DFT results

| Formula | Space group | Theory | Real part of the dielectric constant at a wavelength of 633 nm | Imaginary part of the dielectric constant at a wavelength of 633 nm |
|---|---|---|---|---|
| Rh5CuAl6 | Immm | r2SCAN meta-GGA | -5.1 | 12 |